Compound  Space group  Functional  Remark  Maximum zone-center phonon frequency (no LO-TO splitting) [cm^-1]
Sc2SbS  R3m  PET-OMAD-S (machine-learned potential)  without LO-TO splitting  325